Calculated properties

compound & symmetry & case & method & result \\
\hline
rhombohedral HgZnSe₂ & R3m & - & M06-SX & calculated smallest valence-to-conduction band gap at the same k-point 0.895 eV \\
Ba3In2O6 & I4/mmm & +2% uniaxial strain along [110], other dimensions held & r²SCAN50 & calculated smallest valence-to-conduction band gap at the same k-point 5.637 eV \\
tetragonal Mg₃BN₃ & P4/mmm & +3% biaxial strain in the (001) plane & HSE06 hybrid DFT & calculated smallest valence-to-conduction band gap at the same k-point 1.303 eV; elastic strain energy 15.78 meV per atom; average in-plane stress (tensile positive) 7.413 GPa \\
tetragonal Si₃GeSn₂ & I4̄m2 & +3% biaxial strain in the (001) plane & HSE06 hybrid DFT & calculated smallest valence-to-conduction band gap at the same k-point 0.410 eV \\